DFT-HSE06 gives CdSeO3 (cadmium selenite) (space group No. 62) a calculated smallest valence-to-conduction band separation at the same k-point of 4.91 eV and a calculated Eg^SOC of 4.75 eV.
a hydrogen-like model (on r2SCAN+rVV10's band mass) gives Mg at the In position in As3 Ga2 In1 (space group No. 9) (remark: a hydrogen-like estimate) an EA − EV of 0.02 eV and a depth of the defect's deepest level from the nearer band edge of 0.02 eV.
DFT-HSE06 predicts that ordered MgTe0.75S0.25 (space group No. 25) has a calculated energy band gap of 2.64 eV.
r2SCAN+rVV10 gives TlHoTe2 (space group R-3m) a mean atomic volume of 33.9 Å³/atom.